DFT results

Task: estimate the WC result for Al4As2PSb (Cm) (remark: doubtful: it includes the strain energy of another functional's geometry).
Answer: enthalpy of mixing ΔH$_{mix}$ from the Cm end members Al$_{4}$As$_{3}$Sb and Al$_{4}$P$_{3}$Sb 5.449 meV per atom